Simulation summary

Formula, Symmetry, Case, measured, Theory, Ionization potential [eV]
CaZnSbF (101) surface, P4/nmm, "Sb termination above ZnF, from the bulk band edges", -, r2SCAN, 4.4
CaFeOSe, Cmc21, "(110) surface, ending in O over Fe, from the bulk band edges", -, HSE06, 5.7
moissanite-6H (silicon carbide), -, "(112̄0)-oriented surface, SiC termination above SiC, from the bulk band edges", SiC (phase not stated): ionisation energy 6.5 eV (approximate value), HSE06, 6.5
GeAs₄Te₇ (0001) surface, P3̄m1, "Te termination above As, Te and As, from the bulk band edges", -, HSE06, 4.8
CaAl₆(SO₄)₄(OH)₁₂ (0001) surface, R3̄m, "O (out of 4 O) termination above S, 3 O (out of 4 O) and 3 H, from the bulk band edges", -, r2SCAN+rVV10, 9.1
Mg3Nb6O11, P-3m1, "(01-11) surface, ending in half a plane of Mg over Nb4O5, from the bulk band edges", -, HSE06, 4.2
CaBiCuS3, P21/m, "(10-1) surface, ending in Ca over S, from the bulk band edges", -, HSE06, 3.9
MgCd₄S₅ (132) surface, I4̄, "MgCd₄S₅ termination above MgCd₄S₅, from the bulk band edges", -, HSE06, 6.7